{"formula": "anatase (TiO2)", "xc": "GW (G₀W₀@r2SCAN)", "calculated band gap [eV]": 3.7, "measured": "band gap = 3.2 eV (anatase, bulk value)"}